{"compound": "Be3HgTe2S2", "space_group": "Cmm2", "method": "r2SCAN+rVV10", "volume [Å³ per atom]": 20.9}
{"compound": "(001)-oriented Hf1 Po1 surface", "space_group": "Fm-3m", "system": "5.9 Å thick layer", "method": "GAM", "surface energy [J/m²]": -1.09}
{"compound": "Ag7 Au1 Sn1", "space_group": "Imm2", "method": "DFT-r2SCAN", "mean distance from Ag to its 12 nearest neighbours [Å]": 2.937}
{"compound": "Cu1 Hf6 Te2", "space_group": "P-62m", "method": "DFT (LDA)", "density of states within about 0.4 eV of the Fermi level [states/eV per atom]": 0.608}
{"compound": "F6 Na1 Pt1 Rb1", "space_group": "P312", "system": "neutral point defect H_{i}, 27-atom simulation cell", "method": "M06-SX", "calculated widest gap near the Fermi level [eV]": 3.878, "calculated gap between filled and empty levels [eV]": 3.878, "net spin moment of the cell [μB]": 1, "largest spin moment on one atom [μB]": 0.691}
{"compound": "(11-20)-oriented Cd1 Cr1 I1 O6 surface", "space_group": "P312", "system": "10.2 Å thick layer", "method": "DFT-PBEsol", "remark": "not the ground state", "net moment [μB per atom]": 0.20}
{"compound": "Al1 Co8 Nb3", "space_group": "Pmmm", "method": "DFT-PBEsol", "lattice constant a [Å]": 3.509, "lattice constant b [Å]": 3.653, "lattice constant c [Å]": 11.17, "density [g/cm³]": 9.015, "mean distance to the nearest neighbour [Å]": 2.504, "mean distance from Nb to its 12 nearest neighbours [Å]": 2.568}
{"compound": "AgCoF4", "space_group": "Cmmm", "system": "(010) surface, 7.2 Å film", "method": "PBEsol+U", "remark": "not the ground state", "electron affinity [eV]": 6.41}
{"compound": "Rh1 Ta1", "space_group": "Pmma", "system": "point defect Ti_{Ta} (site 1 of 2), 1-in-12 replacement", "method": "DFT-PBEsol", "substitution energy [eV]": -0.39}
{"compound": "Au6 Ga2 Sr1", "space_group": "C2/m", "system": "neutral point defect V_{Au} (9-fold site), 36-atom simulation cell", "method": "DFT-PBEsol", "density of states within about 0.4 eV of the Fermi level [states/eV per atom]": 0.340}
{"compound": "Br3 Cu2 Rb1", "space_group": "Cmcm", "system": "neutral point defect Cu_{i}, 24-atom simulation cell", "method": "EV93", "net spin moment of the cell [μB]": 0.978, "largest spin moment on one atom [μB]": 0.180}
{"compound": "Cs2 Ir1 O6 Pd1", "space_group": "P-3m1", "system": "neutral point defect H_{i}, 30-atom simulation cell", "method": "DFT-PBEsol", "remark": "not the ground state", "net spin moment of the cell [μB]": 8, "largest spin moment on one atom [μB]": 1.110}